| crystal | case | functional | result |
|---|---|---|---|
| second transition state in the aqueous oxidation of the Si-Ge bond of Si(SiH3)2(OH)-GeH3 (a cluster model of SiGe) by peracetic acid | 3 further explicit waters, etchant at 1 mol/L, multistep oxidation; at this point: Ge-O forms, Si-Ge breaks and O-O breaks | B3LYP-D4/C-PCM | r(Si–Ge_leaving) 2.486 Å; magnitude of the imaginary frequency ν‡ 285 cm⁻¹ |
| transition state in the aqueous oxidation of the Si-Ge bond of Si(OSiH3)(GeH3)2-GeH3 (a cluster model of SiGe under its native oxide) by peracetic acid | 3 further explicit waters, etchant at 1 mol/L, one-step oxidation; at this point: Si-O forms, Ge-O forms, Si-Ge breaks, O-O breaks and H transfer | B3LYP-D4/C-PCM | r(Si–Ge_leaving) 2.488 Å; magnitude of the imaginary frequency ν‡ 499 cm⁻¹; Si···O distance for the bond being formed 1.841 Å; bond angle between the attacking and departing groups 72 deg |
| the third transition state in the aqueous cleavage of the Si-Ge bond of Si(GeH3)(OH)2-GeH3 (a cluster model of SiGe) by HO2⁻ (keeping its O-O bond) | 3 further explicit waters, etchant at 1 mol/L, associative path; at this point: H transfer | B3LYP-D4/C-PCM | r(Si–Ge_leaving) 4.086 Å; magnitude of the imaginary frequency ν‡ 1391 cm⁻¹ |
| the second transition state in the aqueous cleavage of the Si-Ge bond of SiH2(GeH3)-GeH3 (a cluster model of SiGe) by HCl | 3 further explicit waters, etchant at 1 mol/L, its parts already together, direct path with no adduct; at this point: H transfer | B3LYP-D4/C-PCM | r(Si–Ge_leaving) 3.793 Å; magnitude of the imaginary frequency ν‡ 299 cm⁻¹ |
| the first transition state in the aqueous cleavage of the Si-Ge bond of SiH(SiH3)2-GeH3 (a cluster model of SiGe) by HF | 3 further explicit waters, etchant at 1 mol/L, associative path; at this point: Si-F forms and 2 H transfers | B3LYP-D4/C-PCM | r(Si–Ge_leaving) 2.560 Å; magnitude of the imaginary frequency ν‡ 424 cm⁻¹; Si···F distance for the bond being formed 1.904 Å; bond angle between the attacking and departing groups 176 deg |
| third transition state of the Si-Ge cleavage reaction in the aqueous etching of SiGe by HF (modeled with the Si(GeH3)F2-GeH3 cluster) | 3 further explicit waters, etchant at 1 mol/L, associative path; at this point: 2 H transfers | B3LYP-D4/C-PCM | r(Si–Ge_leaving) 4.826 Å; magnitude of the imaginary frequency ν‡ 449 cm⁻¹ |
| the first transition state in the aqueous oxidation of the Si-Ge bond of Si(GeH3)2(OH)-GeH3 (a cluster model of SiGe) by H2O2 | 3 further explicit waters, etchant at 1 mol/L, multistep oxidation; at this point: Si-O forms and H transfer | B3LYP-D4/C-PCM | r(Si–Ge_leaving) 2.410 Å; magnitude of the imaginary frequency ν‡ 426 cm⁻¹; Si···O distance for the bond being formed 2.009 Å; bond angle between the attacking and departing groups 85 deg |
| first intermediate in the aqueous cleavage of the Si-Ge bond of SiH2(OH)-Ge(SiH3)3 (a cluster model of SiGe) by F⁻ | 3 further explicit waters, etchant at 1 mol/L, associative path; at this point: adduct | B3LYP-D4/C-PCM | r(Si–Ge_leaving) 2.599 Å; Si-F bond length (entering group) 1.768 Å; ∠(new ligand–central atom–leaving group) 178 deg |
| intermediate in the aqueous oxidation of the Si-Ge bond of Si(GeH3)2(OH)-GeH3 (a cluster model of SiGe) by peracetic acid | 3 further explicit waters, etchant at 1 mol/L, multistep oxidation; at this point: adduct | B3LYP-D4/C-PCM | r(Si–Ge_leaving) 2.431 Å |
| the second intermediate in the aqueous cleavage of the Si-Ge bond of SiH2(OH)-Ge(SiH3)3 (a cluster model of SiGe) by water | 3 further explicit waters, in pure water, associative path; at this point: with the bond broken and a new group on the center | B3LYP-D4/C-PCM | r(Si–Ge_leaving) 4.213 Å |
| first Si-Ge hydrolysis transition state (SiGe cluster model SiH2F-GeH3, aqueous) | 3 further explicit waters, in pure water, associative path; at this point: Si-O forms and 2 H transfers | B3LYP-D4/C-PCM | r(Si–Ge_leaving) 2.408 Å; magnitude of the imaginary frequency ν‡ 322 cm⁻¹; Si···O distance for the bond being formed 1.882 Å; bond angle between the attacking and departing groups 89 deg |
| second TS in the Si-Ge bond-breaking reaction of the SiGe model cluster SiH(SiH3)2-GeH3 with HF2⁻(aq) | 3 further explicit waters, etchant at 1 mol/L, associative path; at this point: Si-Ge breaks and 2 H transfers | B3LYP-D4/C-PCM | r(Si–Ge_leaving) 3.926 Å; magnitude of the imaginary frequency ν‡ 1234 cm⁻¹ |
| the first intermediate in the aqueous cleavage of the Si-Ge bond of SiH2(GeH3)-GeH3 (a cluster model of SiGe) by HO2⁻ (keeping its O-O bond) | 3 further explicit waters, etchant at 1 mol/L, associative path; at this point: adduct | B3LYP-D4/C-PCM | r(Si–Ge_leaving) 2.586 Å; Si-O bond length (entering group) 1.847 Å; ∠(new ligand–central atom–leaving group) 177 deg |
| third transition state in the aqueous oxidation of the Si-Ge bond of SiH(OH)2-GeH3 (a cluster model of SiGe) by H2O2 | 3 further explicit waters, etchant at 1 mol/L, multistep oxidation; at this point: Ge-O forms, Si-Ge breaks, O-O breaks and H transfer | B3LYP-D4/C-PCM | r(Si–Ge_leaving) 2.533 Å; magnitude of the imaginary frequency ν‡ 494 cm⁻¹ |
| 1st TS for Si-Ge cleavage with HF2⁻(aq) as the etching species and the SiH(GeH3)(OH)-GeH3 cluster standing in for SiGe | 3 further explicit waters, etchant at 1 mol/L, associative path; at this point: Si-F forms | B3LYP-D4/C-PCM | r(Si–Ge_leaving) 2.401 Å; magnitude of the imaginary frequency ν‡ 100 cm⁻¹; Si···F distance for the bond being formed 2.130 Å; bond angle between the attacking and departing groups 82 deg |
| second transition state in the aqueous oxidation of the Si-Ge bond of Si(GeH3)(OH)2-GeH3 (a cluster model of SiGe) by H2O2 | 3 further explicit waters, etchant at 1 mol/L, multistep oxidation; at this point: Ge-O forms, Si-Ge breaks, O-O breaks and 2 H transfers | B3LYP-D4/C-PCM | r(Si–Ge_leaving) 2.509 Å; magnitude of the imaginary frequency ν‡ 444 cm⁻¹ |